Computed values

crystal & symmetry & system & theory & remark & result \\
\hline
CuGa3As2Se2 & P-4m2 & - & HSE06 hybrid DFT & - & calculated direct band gap 0.940 eV \\
Zr6AuP2 & P-62m & - & HSE06 hybrid DFT & doubtful: it includes the strain energy of another functional's geometry & formation energy -0.9 eV atom⁻¹ \\
NaScCdF6 & P3 & - & DFT (PBEsol) & without LO-TO splitting & maximum zone-center phonon frequency (no LO-TO splitting) 459 cm^-1 \\
γ-TiAl & P4/mmm & -1% uniaxial deformation along [001] & BEEF-vdW & - & density of states within about 0.2 eV of the Fermi energy 0.925 states/eV per atom; ⟨vF⟩ 3.582 10⁵ m/s; energy relative to the unstrained structure 0.630 meV per atom; σ (uniaxial, tension positive) -1.148 GPa \\
hexagonal MoP & - & under +1.2% shear between [11-20] and [0001] & DFT (PBEsol) & - & density of states within about 0.2 eV of the Fermi energy 0.387 states/eV per atom; ⟨vF⟩ 6.274 10⁵ m/s; energy relative to the unstrained structure 1.146 meV per atom; shear stress σs 2.182 GPa \\
HfTi3P4 & Pm-3m & - & HSE06 hybrid DFT & - & mean atomic volume 16 Å^3/atom \\
CaPt2SiGe & I4mm & - & HISS & - & mean atomic volume 18 Å^3/atom \\
ScYTl2Te3S & Pm & - & RS-DDH & - & calculated energy gap 1.3 eV \\